{"compound": "NH3 + F → NH2 + HF reaction with all species adsorbed on Mo(111)", "method": "rev-vdW-DF2", "length of the breaking N-H bond in the transition state [Å]": 2.14, "H-F bond length in the transition state (forming bond) [Å]": 0.98, "imaginary frequency of the transition state (magnitude, rigid slab) [cm⁻¹]": 329, "net charge on the adsorbate at the saddle point (Bader partitioning) [e]": -0.62, "zero-point energy contribution to the forward activation barrier [eV]": -0.09}
{"compound": "bare NiAl(110)", "system": "Se atom (bonded to 2 H, and to Ni of the surface) of intact adsorbed H2Se, coverage 1.08 per nm²", "method": "r²SCAN+rVV10", "remark": "at best metastable, as a reacted form is lower", "length of the Se–H bond [Å]": 1.48, "length of the Se-Ni bond to the substrate [Å]": 2.41, "vertical distance above the highest heavy atom of the adsorbate-free surface [Å]": 2.4}
{"compound": "P21/c monoclinic phase of Hf0.5Zr0.5O2 with Ca dopants at 3.12% of cation sites and charge-neutralizing O vacancies at 1.56% of sites", "system": "+3% biaxial strain relative to the polar phase's (001) plane, lowest-energy orientation for this phase, one Zr16Hf15CaO63 SQS cell", "method": "HSE06 on r²SCAN+rVV10 geometries", "remark": "not checked against measurements", "ΔE relative to the polar Pca2_1 film [meV per formula unit]": -120.3}
{"compound": "perovskite SrTiO3 with 2 In for Ti and 1 O vacancy in 8 formula units", "system": "lowest arrangement found, stress-free, space group P1, pseudocubic axes a ≤ b ≤ c", "method": "DFT (PBEsol)", "remark": "the same calculation in PBEsol on the r2SCAN+rVV10 structure missed its lab check", "high-frequency dielectric constant along a": 5.43, "bb component of the electronic dielectric tensor": 5.23, "cc component of the high-frequency dielectric tensor ε∞": 5.27}
{"compound": "Ti(N(CH3)2)4 adsorbed on Si-terminated TiSi(210) (axes b < c < a)", "method": "r²SCAN+rVV10//rev-vdW-DF2", "remark": "the same calculation in rev-vdW-DF2 missed its lab check on binding energies; some starts fell apart, so it may be short-lived", "Gibbs free energy change on adsorption (harmonic) at 200 °C and 10 Pa [eV]": -0.25, "Gibbs free energy change on adsorption (harmonic) at 300 °C and 10 Pa [eV]": 0.11, "Gibbs free energy change on adsorption (harmonic) at 400 °C and 10 Pa [eV]": 0.47}
{"compound": "amorphous In-Ga oxide (In:Ga = 3:1)", "system": "O atom (bonded to 3 In and 1 Ga; to 2 In and 1 Ga without the defect; 3.99 Å from the defect) at interstitial H (charge -1; as H on metal; nearest metals In at 1.8 Å, In at 1.9 Å, Ga at 2.8 Å, Ga at 3.2 Å and In at 3.5 Å)", "method": "r2SCAN meta-GGA", "remark": "such values missed their lab check; a learned potential made the glass; usually not the lowest form at this charge; the sign means little, as η is near 1", "nuclear quadrupole coupling constant C_Q of ¹⁷O [MHz]": -2.55, "asymmetry parameter η of the electric field gradient tensor": 1}
{"compound": "the gas-phase reaction Hf(tBu)(NMe2)3 → HfH(NMe2)3 + Me2C=CH2", "method": "transition-state theory on CCSD(T)//PBE0-D3(BJ)", "remark": "not checked against measurements", "common logarithm of the unimolecular rate coefficient in the high-pressure limit (s⁻¹), 200 °C": -3.1, "common logarithm of the unimolecular rate coefficient in the high-pressure limit (s⁻¹), 300 °C": -0.3, "common logarithm of the unimolecular rate coefficient in the high-pressure limit (s⁻¹), 400 °C": 1.8}
{"compound": "amorphous HfO2 surface with an OH density of 6.7 nm⁻²", "system": "reaction O-[C4H12NSi]* + HfCp2Me2 → O-Hf(C5H5)2Me* + [C4H12NSi]Me (HfCp2Me2 = bis(cyclopentadienyl)dimethylhafnium) at a full inhibitor layer of bis(dimethylamino)dimethylsilane (bound by SiMe2(NMe2)2 + H* → SiC4H12N* + C2H7N; 1.7 per nm²), less one molecule per cell,, supercell area 1.19 nm², p_gas = 10 Pa", "method": "transition-state theory on ωB97M-V//r²SCAN+rVV10", "remark": "not checked against measurements; an unconfirmed saddle; one patch of a glass that a learned potential made; other bonds change too; with estimated vibrations", "log k (base 10, k in s⁻¹) for the surface reaction from the adsorbed state at 250 °C": -15.8}
{"compound": "ALD surface step NH3* + Cl* → NH2* + HCl* on the Ni-terminated δ-Ni2Si(100) slab (b < a < c convention)", "method": "optB88-vdW//rev-vdW-DF2", "remark": "not checked against measurements", "energy of reaction with all species adsorbed separately [eV]": 1.24}
{"compound": "reaction TaCl5(g) + 3/2 [AlCl3]2(g) + 7 H2(g) → Al3Ta(s) + 14 HCl(g)", "method": "ωB97M(2) with measured sublimation enthalpies and rev-vdW-DF2's formation energy of the solid", "remark": "the same calculation in ωB97M-V missed its lab check", "reaction enthalpy at 298 K [eV]": 13.71}
{"compound": "gaseous AlMeBr2", "system": "name: dibromo(methyl)aluminium", "method": "binary-encounter-Bethe (BEB) theory on Hartree-Fock orbitals with an ωB97M-V threshold", "remark": "not checked against measurements", "electron-impact TICS at 100 eV [Å²]": 12.5, "electron-impact TICS at 200 eV [Å²]": 9.41, "electron-impact TICS at 500 eV [Å²]": 5.28, "electron-impact TICS at 1000 eV [Å²]": 3.14}
{"compound": "Si-I", "system": "silver–hydrogen defect pair (Ag_Si–H_i), μ_tot(q = +1) = 1 μB, μ_tot(q = 0) = 2 μB", "method": "r²SCAN + one-dimensional multiphonon theory with HSE06 coupling", "remark": "the spin is unsure; the carrier changes its orbital on the way; from an extrapolated curve; such values missed their lab check badly, and real capture can be far faster", "direct multiphonon hole capture cross-section at 300 K, charge state 0 [cm²]": 2.6e-14}
{"compound": "gas-phase ion-pair formation e⁻ + Mg(tBu)Cl → MgCl⁻ + tBu⁺ + e⁻", "method": "B2GP-PLYP-D3(BJ)//ωB97X-D3(BJ)", "remark": "not checked against measurements", "reaction threshold energy from thermochemistry at 0 K [eV]": 7.23}
{"compound": "HfO2 on SiO2 (both amorphous)", "system": "O atom (bonded to 3 Hf at 1.92 to 2.13 Å; 3.9 Å from the defect's centre; 3.2 Å into the amorphous HfO2 from the interface) at an O vacancy (charge +2; 5.5 Å into the amorphous HfO2 from the interface) in a stack", "method": "HSE06 ΔSCF", "remark": "atoms' shifts narrowly missed their lab check; one small model of the interface", "O 1s core-electron binding energy shift (ΔCEBE), zeroed at the interior average of the amorphous HfO2 film without the defect [eV]": 0.35}
{"compound": "amorphous SiO2 of ordinary density, built by bond switching", "system": "one CO molecule, at one cell's bottleneck, in a ring of 7 Si and 7 O atoms, centred 2.18 Å from the nearest atom of the undisturbed glass, closest contact C to O 2.46 Å", "method": "transition-state theory on r²SCAN+rVV10", "remark": "not checked against measurements; the glass is a bond-switching model; uncertain by an order of magnitude or more; a real film may be far more permeable", "log₁₀ gas permeability in mol·m/(m²·s·Pa), that cell, dilute limit, 25 °C": -32.1, "log₁₀ gas permeability in mol·m/(m²·s·Pa), that cell, dilute limit, 200 °C": -26.0, "log₁₀ gas permeability in mol·m/(m²·s·Pa), that cell, dilute limit, 400 °C": -22.8, "log₁₀ gas permeability in mol·m/(m²·s·Pa), that cell, dilute limit, 900 °C": -19.5}
{"compound": "amorphous In-Ga-O with In:Ga = 1:1", "system": "O atom (bonded to 3 Ga; 3.89 Å from the defect) at an O vacancy holding two H (charge +2; as one H on metal and a hydroxyl; the missing O was bonded to 1 In and 2 Ga; nearest metals In at 2.0 Å, Ga at 2.2 Å, Ga at 2.2 Å, Ga at 3.2 Å and In at 3.3 Å)", "method": "r2SCAN meta-GGA", "remark": "not checked against measurements; a learned potential made the glass; the structure isn't a minimum in HSE06; without the cell's charged background, about 0.2 eV higher per unit of positive charge; with the core hole its sign may differ", "initial-state O 1s core-level shift (CLS) from the mean O binding energy in the defect-free film [eV]": 0.31, "initial-state ΔBE(O 1s) vs. the same atom without the defect [eV]": 0.23}